Simulation summary

compound	symmetry	system	method	remark	result
cubic YNiBi	F-43m, No. 216	using the YPtBi cell parameters	PBE	-	net magnetization 0.00 Bohr magnetons per atom
orthorhombic Mg2CrAs2O9	Iba2, No. 45	-	PBE+U	-	formation energy per atom -2.15 eV/atom
rhombohedral TiSi3O8	R3m, No. 160	-	PBE	-	calculated minimum direct energy gap 4.211 eV
monoclinic Cs2SnGeCl6	Pm, No. 6	-	PBE0@PBE	-	calculated band gap E_g 5.11 eV
rhombohedral RuFeO3	R3m, No. 160	-	PBE	-	density 5.298 g cm⁻³; ⟨d_NN⟩ 1.902 Å; unit cell dimension a 5.467 Å; c lattice constant 7.445 Å; mean distance between the ruthenium site and the 3 closest atoms 1.901 Å
monoclinic Ni2ZnNb2O8	C2/c, No. 15	-	r²SCAN	-	maximum site-projected spin moment 1.650 μB
rhombohedral ordered Sr0.5Ca0.5S	R-3m, No. 166	-	LDA	-	volume per atom 23.7 Å3/atom
trigonal ordered NiS0.5Se0.5	P3m1, No. 156	-	PW91	-	formation energy per atom -0.28 eV/atom
orthorhombic ordered Nb0.5Ta0.5O2	Pmn21, No. 31	-	PBE	-	formation energy per atom -2.58 eV/atom
Li2GaAlO4	C2/m	-	PBEsol	-	bulk elastic modulus 141 GPa
TaNb3C4	Pmm2	+3.6% biaxial strain in the (100) plane	PBEsol	-	unit cell dimension a 3.058 Å; lattice constant b 11.06 Å; c lattice constant 5.601 Å; density 8.904 g cm⁻³; ⟨d_NN⟩ 2.235 Å; shortest Nb–neighbor distance in the first coordination shell 2.203 Å
BiCl3	-	sheet, -2.4% in-plane biaxial strain	PBEsol	-	conduction band minimum below the vacuum level 4.20 eV
Ti2Si3C5	R3m	-	LDA	doubtful: it includes the strain energy of another functional's geometry	formation energy per atom -0.13 eV/atom
trigonal GaAlNP	P3m1, No. 156	shear strain of +3% between the [11-20] and [1-100] directions	PET-OMat-S (machine-learned potential)	-	strain energy 2.851 meV atom⁻¹; shear component of the stress tensor 1.967 GPa
cubic Cd2C	Fm-3m, No. 225	-	PBEsol+D3	-	density of states within about 0.2 eV of the Fermi energy 0.119 states/eV per atom
PdNiGe2	Pmn21	+0.75% biaxial strain in the (001) plane	PBEsol	-	volume per atom 14.6 Å3/atom